First-principles data

Compound, Space group, System, Functional, Remark, ΔE_sub [eV]
WAl₃, "Pmm2, #25", "tungsten-site molybdenum (Mo_{W}), 1 of 8 replaced", AM05, doubtful: it includes the strain energy of another functional's geometry, -0.4
Ti₆CSb, "R-3, #148", "antimony-site germanium (Ge_{Sb}), 1 of 4 replaced", r2SCAN+SOC, -, 0.1
NbNi₃Se₄, "P-43m, #215", "nickel-site platinum (Pt_{Ni}), 1 of 12 replaced", DFT-r2SCAN, -, 0.4
HfSi₂, "C2/c, #15", "hafnium-site scandium (Sc_{Hf}), 1 of 10 replaced", PET-OMat-S (machine-learned potential), -, -0.1
PtTiNb₂S₈, "P3m1, #156", "niobium-site zirconium (Zr_{Nb}) (site 2 of 2), 1 of 8 replaced", r2SCAN+D3(BJ), -, -1.6
Hf₂Ge, "I4/mcm, #140", "hafnium-site yttrium (Y_{Hf}), 1 of 16 replaced", SOGGA, doubtful: it includes the strain energy of another functional's geometry, 0.7
Sr4PdZn3, Pmm2, "Ga substituting for Zn (site 3 of 3), 1 in 12", DFT-HSE06, doubtful: it includes the strain energy of another functional's geometry, -0.4
SrTiP2O8, C2/c, "Ge substituting for P, 1 in 8", r2SCAN+D3(BJ)-ATM, doubtful: it includes the strain energy of another functional's geometry, 5.4
Au₇Ag₅, "C2/m, #12", "silver-site lead (Pb_{Ag}) (next to 5 Ag and 7 Au), 1 of 15 replaced", DFT-PBEsol, -, 0.6
La₄SiAs₂Se, "P2/m, #10", "silicon-site antimony (Sb_{Si}), 1 of 4 replaced", DFT-r2SCAN, -, -1.7
Sr₂Ga₂Al, "C2/m, #12", "gallium-site copper (Cu_{Ga}) (9-fold site), 1 of 12 replaced", DFT-r2SCAN, -, 1.0
A15 V₃Co, -, "vanadium-site iron (Fe_{V}), 1 of 24 replaced", DFT (LDA), doubtful: it includes the strain energy of another functional's geometry, 0.1
LaNbO4, I41/a, "As substituting for Nb, 1 in 10", DFT-PBEsol, -, 4.6
ScOF, P41212, "S substituting for O, 1 in 16", DFT-PBEsol, doubtful: the cell isn't fully relaxed, 4.1
Bi₂OS₂, "Cmme, #67", "sulfur-site antimony (Sb_{S}) (4-fold site), 1 of 12 replaced", r2SCAN+D3(BJ), -, 2.3
Ga3Al5As6Sb2, Cm, "Te substituting for Sb (next to 3 Al and 1 Ga), 1 in 6", GAM, doubtful: it includes the strain energy of another functional's geometry, 0.1